Computed values

formula & space group & case & theory & result \\
\hline
chalcopyrite AlGaN$_2$ & - & - & r2SCAN & Ga RMS displacement per axis at 0 K 0.035 Å; Al RMS displacement per axis at 0 K 0.041 Å; N RMS displacement per axis at 0 K 0.048 Å \\
LuSeO$_3$F & P2$_1$/m & hole transport & HSE06 + SOC & Seebeck coefficient S at T = 600 K and doping concentration 1e+18 cm⁻³ 755 μV K⁻¹; Seebeck coefficient S at T = 600 K and doping concentration 1e+19 cm⁻³ 557 μV K⁻¹; Seebeck coefficient S at T = 600 K and doping concentration 1e+20 cm⁻³ 359 μV K⁻¹; Seebeck coefficient S at T = 600 K and doping concentration 1e+21 cm⁻³ 164 μV K⁻¹ \\